Calculated properties

With DFT-PBEsol, we obtain for hexagonal NbP (P63/mmc) (remark: doubtful) a Fermi-surface average of vF of 2.879 10⁵ m/s. With DFT-PBE, we obtain for Heusler FeCo2In (Fm-3m) (+2% uniaxial strain along [111]) a Fermi-surface average of vF of 5.376 10⁵ m/s and a maximum local spin moment of 2.870 μ_B. Calculations on orthorhombic MnPdPtNi (Pmmm) with DFT-PBEsol (remark: doubtful) yield a Fermi-surface average of vF of 3.025 10⁵ m/s. With DFT-PBEsol, we obtain for tetragonal LiAg2Tl (I4/mmm) (remark: doubtful) a Fermi-surface average of vF of 10.67 10⁵ m/s. With SCAN, we obtain for tetragonal NaSb (P4/mmm) a Fermi-surface average of vF of 11.97 10⁵ m/s. With LAK, we obtain for hexagonal SnGe (P63/mmc) a Fermi-surface average of vF of 10.06 10⁵ m/s. Calculations on Nb2PtCu (P4/mmm) with LDA (VWN) (remark: doubtful) yield a Fermi-surface average of vF of 3.059 10⁵ m/s. Calculations on hexagonal ZrN (P63/mmc) with PBE+rVV10L (remark: doubtful) yield a Fermi-surface average of vF of 4.624 10⁵ m/s. With DFT-PBEsol, we obtain for half-Heusler ErNiSb (-2.25% equibiaxial strain in (001)) a Fermi-surface average of vF of 0.923 10⁵ m/s, a maximum local spin moment of 2.640 μ_B, a ΔE vs. the undeformed cell of 14.18 meV atom⁻¹ and an average in-plane stress (tensile positive) of -5.183 GPa. With PBE+D3, we obtain for rhombohedral Pb2CGe (R3m) (sheared by +3.6% between the [0001] and [1-100] axes) (remark: doubtful) a Fermi-surface average of vF of 8.059 10⁵ m/s. With rSCAN, we obtain for MgSi3 (P-6m2) (remark: doubtful) a Fermi-surface average of vF of 11.44 10⁵ m/s. With DFT (LDA), we obtain for cubic EuTe (Fm-3m) a Fermi-surface average of vF of 1.591 10⁵ m/s and a maximum local spin moment of 6.765 μ_B. Experiment gives it an ordered moment of 6.94 μB (NaCl type, for Eu, extrapolated to 0 K). Calculations on NaTl-type LiGa with RPBE yield a Fermi-surface average of vF of 6.381 10⁵ m/s. Calculations on tetragonal NiCu2 (I4/mmm) with revPBE yield a Fermi-surface average of vF of 4.470 10⁵ m/s. With DFT-r2SCAN, we obtain for delta2-MoN (remark: doubtful) a Fermi-surface average of vF of 3.434 10⁵ m/s. Calculations on HoB2 (P6/mmm) (-2% biaxial strain in the (0001) plane) with PBE+U yield a Fermi-surface average of vF of 5.712 10⁵ m/s, a maximum local spin moment of 3.998 μ_B, a ΔE vs. the undeformed cell of 12.31 meV atom⁻¹ and an average in-plane stress (tensile positive) of -8.075 GPa. Calculations on tetragonal SrPdO2 (P4/mmm) with DFT-PBEsol yield a Fermi-surface average of vF of 2.569 10⁵ m/s, a GH of 61.19 GPa, an E_Hill of 157.3 GPa, a stiffness matrix element C11 of 295.0 GPa, a stiffness matrix element C12 of 139.4 GPa and a stiffness matrix element C13 of 50.71 GPa. Calculations on tetragonal TiTaRu2 (P4/mmm) (+1% equibiaxial strain in (001)) with DFT-PBE yield a Fermi-surface average of vF of 3.013 10⁵ m/s. With revPBE, we obtain for tetragonal LiMg (P4/mmm) (in the unit cell of LiBi) (remark: doubtful) a Fermi-surface average of vF of 9.396 10⁵ m/s. With DFT-PBE, we obtain for α-Co (P63/mmc) (remark: doubtful) a Fermi-surface average of vF of 3.325 10⁵ m/s. Calculations on AgF (Pm-3m) with DFT-PBEsol yield a Fermi-surface average of vF of 1.985 10⁵ m/s. Calculations on trigonal CuBiSe2 (P3m1) with DFT-PBEsol (remark: doubtful) yield a Fermi-surface average of vF of 3.830 10⁵ m/s. With DFT-PBEsol, we obtain for tetragonal ZnSiAs2 (P4/mmm) (remark: doubtful) a Fermi-surface average of vF of 9.758 10⁵ m/s. Calculations on hexagonal Ti2SiGe (P-6m2) (-0.8% equibiaxial strain in (0001)) with optB88-vdW yield a Fermi-surface average of vF of 3.125 10⁵ m/s and an average in-plane stress (tensile positive) of -0.905 GPa.